First-principles data

tetragonal SrHfO3 (space group I4/mcm), +2% biaxial strain in the (001) plane by r2SCAN meta-GGA -> strain energy 10.49 meV atom⁻¹, mean biaxial stress (tension positive) 5.971 GPa